* Zn2P2S7 (C2): r²SCAN vibrational free energy at 298 K 8 meV/atom
* Bi2BaO6 (P-31m), Bi-on-Ba antisite, in equilibrium with the phases into which the crystal would decompose: r²SCAN with HSE06 band edges defect formation energy at the valence band maximum (q = +1) -0.75 eV
* ordered Hf0.5Zr0.5O2 (P-4m2), Zr monovacancy, in the growth that favours it most: r²SCAN with HSE06 band edges defect formation energy at the valence band maximum (q = +4) -0.12 eV, defect formation energy at the valence band maximum (q = +3) 1.10 eV, defect formation energy at the valence band maximum (q = 0) 5.91 eV
* Sr2Si(010)/BaMg2Bi2(0001) interface: r²SCAN+rVV10 with HSE06 band edges (remark: this method missed its lab check) valence band offset Ev(Sr2Si) − Ev(BaMg2Bi2) -0.16 eV
* Ga4ZnPt2 (R-3m): r²SCAN main component Vzz of the EFG tensor at Pt -14.4 ×10²¹ V/m², (Vxx − Vyy)/Vzz at the Pt site 0.00
* KSr3IrO6 (R-3c), 193Ir Mössbauer spectrum: r²SCAN quadrupole splitting ΔEQ of Ir -5.71 mm/s, main component Vzz of the EFG tensor at Ir -37.0 ×10²¹ V/m², (Vxx − Vyy)/Vzz at the Ir site 0.00
* GaMg2CuSe4 (I-42m), Mn dopant on a Mg site, in the growth that favours it most: r²SCAN with HSE06 band edges midgap formation energy -0.01 eV
* AuRb4OBr (I4mm): r²SCAN+rVV10 main component Vzz of the EFG tensor at Au -1.04 ×10²¹ V/m², (Vxx − Vyy)/Vzz at the Au site 0.00, absolute value of eQV_zz/h at the gold nucleus 13.7 MHz, frequency of the uppermost Au NQR line 6.87 MHz
* CuSrSi (P63/mmc): r²SCAN fraction of daylight transmitted by a 10-nm-thick film 38 %
* CrN (P63/mmc): r²SCAN+SOC magnetic anisotropy constant K -2.07 MJ/m³, magnetic anisotropy ΔE -0.23 meV per magnetic atom
* CuBS2(101)/trigonal SiO2(10-10) interface: r²SCAN+rVV10 with HSE06 band edges valence band offset Ev(CuBS2) − Ev(SiO2) 3.70 eV, conduction band offset Ec(CuBS2) − Ec(SiO2) -1.43 eV
* C14H8AuFeN7 (C2/m): r²SCAN+rVV10 (Vxx − Vyy)/Vzz at the Fe site 0.24, main component Vzz of the EFG tensor at Au -93.1 ×10²¹ V/m², (Vxx − Vyy)/Vzz at the Au site 0.06, absolute value of eQV_zz/h at the gold nucleus 1231 MHz, frequency of the uppermost Au NQR line 616 MHz
* Ga2PtCo (P4/mmm): r²SCAN main component Vzz of the EFG tensor at Co 0.34 ×10²¹ V/m², absolute value of eQV_zz/h at the cobalt nucleus 3.49 MHz, frequency of the uppermost Co NQR line 0.747 MHz, main component Vzz of the EFG tensor at Pt -6.04 ×10²¹ V/m², (Vxx − Vyy)/Vzz at the Pt site 0.00
* Zn9Au2La3 (Immm): r²SCAN main component Vzz of the EFG tensor at Au 17.6 ×10²¹ V/m², (Vxx − Vyy)/Vzz at the Au site 0.79, absolute value of eQV_zz/h at the gold nucleus 232 MHz, frequency of the uppermost Au NQR line 128 MHz
* Ag4TeF10 (I4/m): r²SCAN spin wave stiffness D 172 meV Å², exchange stiffness constant 0.67 pJ/m
* C7H7LaN2O8 (P-1), holes: HSE06+SOC (remark: The holes are so heavy that they may hop rather than move in bands, which the calculation assumes) max. power factor/τ (T = 300 K) 1.7 ×10¹⁰ W/(m K² s), max. power factor/τ (T = 600 K) 2.5 ×10¹⁰ W/(m K² s), max. power factor/τ (T = 900 K) 3.3 ×10¹⁰ W/(m K² s)